DFT results

| crystal | method | remark | result |
|---|---|---|---|
| a single Sn adatom at a B step (with a triangular microfacet) of Cu(111) | r2SCAN+rVV10 | - | first-neighbour Cu distance at the step foot 2.64 angstrom; Bader charge at the foot of the step 0.28 e; magnitude of the Hirshfeld spin moment at the step's foot 0.00 μB |
| single adatom of Co on Mo(110) with one quarter of its top-layer sites taken by Cu | r2SCAN+rVV10 | functionals disagree on its spin; the added element's arrangement is assumed | adatom–Cu bond length (shortest) at the most stable site 2.35 angstrom; adatom height at the lowest-energy site, relative to the outermost atom of the clean surface 1.56 angstrom; q_Bader at the most stable adsorption site -0.19 e; Hirshfeld spin moment (absolute value) of the adsorbed atom at its global-minimum adsorption site 1.97 μB |